First-principles data

formula; space group; system; method; remark; result
FeCSi; #12; no spin; r²SCAN; -; "density of states N(E) averaged over approximately EF ± 0.4 eV 0.537 states/eV per atom; energy relative to the ferromagnetically initialized state 97.00 meV per Fe atom"
Mo6AgSe8; R-3; -; GFN1-xTB (tight binding); -; density of states N(E) averaged over approximately EF ± 0.4 eV 1.091 states/eV per atom
La₂Al; #62; -; r²SCAN; -; density of states N(E) averaged over approximately EF ± 0.4 eV 0.910 states/eV per atom
U₄B₃C₅; #25; +3.6% uniaxial strain along [100], other dimensions held; HSE06; -; density of states N(E) averaged over approximately EF ± 0.4 eV 0.700 states/eV per atom
Ti₃O; #155; -; MS-PBEl; -; density of states N(E) averaged over approximately EF ± 0.4 eV 0.687 states/eV per atom
WGa₁₂; #204; -; HSE06; -; density of states N(E) averaged over approximately EF ± 0.4 eV 0.242 states/eV per atom
NbW₃S₇Se; #156; -; r²SCAN; -; density of states N(E) averaged over approximately EF ± 0.4 eV 0.202 states/eV per atom
V6TeSe; P3; -; HSE06; -; density of states N(E) averaged over approximately EF ± 0.4 eV 0.447 states/eV per atom
VSb₃S₈; #166; on the lattice of VSb3Se8; rev-vdW-DF2; -; "density of states N(E) averaged over approximately EF ± 0.4 eV 0.422 states/eV per atom; near-EF spin polarization 1.66 %; largest local spin magnetic moment μ_spin 0.392 μB"
4Hb-TaS₂; -; +3% uniaxial strain along [1-100], other dimensions held; r2SCAN+D3(BJ); -; "density of states N(E) averaged over approximately EF ± 0.4 eV 0.527 states/eV per atom; total energy per atom referenced to zero strain 10.13 meV per atom; tension-positive uniaxial stress 5.493 GPa"
InZrN₂; #166; -; r²SCAN; -; "density of states N(E) averaged over approximately EF ± 0.4 eV 0.353 states/eV per atom; total-energy difference E − E(ordered P4/mmm) 34.78 meV per atom"
Ti₄RuFe₃; #139; at 4 GPa; r²SCAN; doubtful: the average over energy may be far from the value at the Fermi level itself, and can even change the other way; density of states N(E) averaged over approximately EF ± 0.4 eV 0.300 states/eV per atom
ordered Hf₀.₈Ti₀.₂Se₁.₆Te₀.₄; #156; -; vdW-DF-C09; -; density of states N(E) averaged over approximately EF ± 0.4 eV 0.277 states/eV per atom
Nb₈CuNi₃Pt₁₂; #166; -; vdW-DF-cx; -; density of states N(E) averaged over approximately EF ± 0.4 eV 1.116 states/eV per atom
Sn2WMoSe8; P3m1; +2.25% shear strain between [0001] and [1-100]; HSE06; -; density of states N(E) averaged over approximately EF ± 0.4 eV 0.154 states/eV per atom
Ba5V5O14; P-3m1; -; GGA-PBEsol; -; "density of states N(E) averaged over approximately EF ± 0.4 eV 0.395 states/eV per atom; near-EF spin polarization 49.67 %; largest local spin magnetic moment μ_spin 1.111 μB"